Simulation summary

ScGaAl2N4 in C2/m by HSE06 => average electron effective mass 0.48 mₑ
ordered Hg0.25Cd0.75S in R3m by PBEsol => average electron effective mass 0.06 mₑ
LaSn2TaO6 in R-3 by LAK => average electron effective mass 0.51 mₑ
Mg6SSeTe4 in P3m1 by PBEsol+D3 => average electron effective mass 0.23 mₑ
ordered In0.125Sc0.875N in R-3m by r2SCAN => average electron effective mass 0.37 mₑ
Cu4Al2InBS8 in C2, +0.5% biaxial strain in the (001) plane by TM => average electron effective mass 0.23 mₑ
MgHgZn2Te4 in R3m by HSE06 => average electron effective mass 0.10 mₑ
BaZnO2 in P3121, -1.6% biaxial strain in the (10-10) plane by optB88-vdW => average electron effective mass 0.37 mₑ
SnGeO3 in R-3, +1% uniaxial strain along [11-20] by rev-vdW-DF2 (remark: doubtful) => average electron effective mass 0.90 mₑ
ZrSiC2 in P3m1, +1.5% biaxial strain in the (0001) plane, other dimensions held by PBEsol => average electron effective mass 0.32 mₑ
LiICl2 in P6_3/mmc, at 2 GPa by vdW-DF-cx => average electron effective mass 0.47 mₑ
Cs4Mg2Cd2Sb3As in Fmm2, at 0.5 GPa by PBEsol (remark: doubtful: the gap is so narrow that the bands may be inverted) => average electron effective mass 0.18 mₑ
YSc2In2N5 in C2/c by r2SCAN => average electron effective mass 0.71 mₑ
C7H7ClO4 in P-1 by r2SCAN+D3(BJ) (remark: doubtful) => average electron effective mass 6.59 mₑ
Sc2Ge2O7 in C2/c by PBEsol => average electron effective mass 0.57 mₑ
CH3F2NOS in P-1, at 2 GPa by r2SCAN+D3(BJ) => average electron effective mass 1.09 mₑ
NaBiS2 (sodium bismuth sulfide) in R-3m by PBEsol => average electron effective mass 0.23 mₑ
C2H6Zn in P2_1/c by HSE06+D3 => average electron effective mass 0.66 mₑ
α-magnesium sesquicarbide, at 6 GPa by r2SCAN+rVV10 => average electron effective mass 0.45 mₑ
SiBr3At in Pmn2_1 by rev-vdW-DF2 => average electron effective mass 0.62 mₑ
CsCl-type cesium bromide by r2SCAN => average electron effective mass 0.32 mₑ
CSe2 (carbon diselenide) in P4_2/mnm, at 6 GPa by HSE06+D3 => average electron effective mass 0.49 mₑ
C6H10F6N2Si in P2/c by HSE06+D3 => average electron effective mass 2.43 mₑ
CFN in Pmmn by optB88-vdW => average electron effective mass 0.76 mₑ
HgZn4S3Se2 in Imm2 by vdW-DF-cx => average electron effective mass 0.11 mₑ
Ba3Ga2O6 in I4/mmm by r2SCAN => average electron effective mass 0.38 mₑ
ordered In0.4Ga0.6P in Imm2, +0.8% biaxial strain in the (100) plane by r2SCAN+D4 => average electron effective mass 0.11 mₑ
AgC2N3 in Cmcm by r2SCAN => average electron effective mass 0.42 mₑ
SrPbSnO4 in Cmcm by PBEsol => average electron effective mass 0.41 mₑ
Ag5InF8 in C2/m by PBEsol (remark: doubtful: the gap is so narrow that the bands may be inverted) => average electron effective mass 0.54 mₑ
Li2CdSiS2Se2 in Cc, +1.5% biaxial strain in the (001) plane by vdW-DF-C09 => average electron effective mass 0.22 mₑ
CO2 (carbon dioxide) in Pbcn by SCAN+rVV10 => average electron effective mass 0.71 mₑ